DFT results

gas-phase dissociation Zn(OtBu) → Zn + OtBu by CCSD(T)//ωB97X-D3(BJ) (remark: not checked against measurements) => dissociation energy at 0 K 1.49 eV
amorphous InGaZnO4 generated with a cooling rate of 3 K/ps, In atom (bonded to 6 O; 3.44 Å from the defect) at an O vacancy (charge 0; the missing O was bonded to 3 Ga; nearest metals Ga at 1.7 Å, Ga at 1.9 Å, Ga at 2.4 Å, Ga at 2.8 Å and Zn at 3.3 Å) by HSE06 on r2SCAN geometries (remark: such values missed their lab check, which had only other elements; a learned potential made the glass) => ¹¹⁵In quadrupole coupling C_Q (eQV_zz/h) 198 MHz
gas-phase reaction cod → cyclo[CCCH2CH2CHCHCH2CH2] + H2, cod: 1,5-cyclooctadiene by rev-vdW-DF2//PBE0-D3(BJ) (remark: not checked against measurements) => reaction enthalpy at 298 K 188.2 kJ mol⁻¹
gas-phase reaction [In(OEt)]2 → 2 In(OEt) by a collision-limit estimate on ωB97M-V//PBE0-D3(BJ) (remark: not checked against measurements) => upper-limit estimate of log10(k∞ / s⁻¹) at T = 200 °C 1.5, upper-limit estimate of log10(k∞ / s⁻¹) at T = 300 °C 4.5, upper-limit estimate of log10(k∞ / s⁻¹) at T = 400 °C 6.6
gaseous Ir(EtCp)(CO), name: carbonyl(ethylcyclopentadienyl)iridium by B2GP-PLYP-D3(BJ)//ωB97X-D3(BJ) (remark: not checked against measurements; a ground state's spin is unsure) => vertical ionisation energy (VIE) 6.91 eV, AIE 6.65 eV, vertical electron affinity (VEA) 1.48 eV, AEA 1.79 eV
H2F3⁻-mediated Si–O bond scission in the SiO2 model cluster Si(OSiH3)2F-OSiH3 in water, with 3 extra explicit water molecules and 1 M etchant, via an associative route by B3LYP-D4/C-PCM (remark: this method missed its lab check) => free energy rise between the two structures that determine the ωB97M-V barrier (25 °C) 62.4 kJ mol⁻¹
c-In2O3, O-site N next to O-site N (N_O–N_O), energetically preferred configuration in each charge state by HSE06 (remark: the supercell may bias an open shell's anisotropy; not checked against measurements) => lowest principal value of the defect elastic dipole, q = +2, Fermi energy at the valence-band maximum (expansion positive) 3.1 eV, intermediate principal double-force moment of the defect (elastic dipole, positive = expansive), charge +2, Fermi level at the top of the valence band 7.8 eV, highest principal component of the elastic dipole tensor, P_max (charge state +2, Fermi level at the valence band maximum, positive for expansion of the host) 13.3 eV
amorphous In-Ga-Zn-O (In:Ga:Zn = 1:3:2), O atom (bonded to 1 In and 3 Zn; 3.01 Å from the defect) at an O vacancy holding two H (charge 0; as two H on metals; the missing O was bonded to 2 In, 1 Ga and 1 Zn; nearest metals In at 1.6 Å, Ga at 1.8 Å, Zn at 2.7 Å, In at 3.3 Å and Ga at 3.8 Å) by r2SCAN (remark: such values missed their lab check; a learned potential made the glass; the structure isn't a minimum in HSE06; includes a lasting rearrangement of the glass) => ¹⁷O quadrupolar coupling constant C_Q -3.24 MHz, asymmetry parameter η of the electric field gradient tensor 0.20